Calculated properties

Calculations on an O atom (bonded to 1 In, 1 Ga and 1 Zn; 3.76 Å from the defect) at interstitial H (charge -1; as a hydroxyl; nearest metals Zn at 2.3 Å, Zn at 2.5 Å, In at 2.6 Å, In at 2.6 Å and Ga at 3.0 Å) in amorphous InGaZnO4 (cooled at 3 K/ps) with r²SCAN (remark: not checked against measurements; a learned potential made the glass; it may ionize in a larger cell; metals trap two of the electrons, and in HSE06 such forms are almost never as stable as charge +1; without the cell's charged background, about 0.2 eV higher per unit of positive charge; with the core hole its sign may differ) yield an initial-state O 1s binding-energy shift (relative to its element's mean in the defect-free film) of -0.72 eV and an initial-state O 1s binding-energy shift (relative to the same atom without the defect) of -0.07 eV.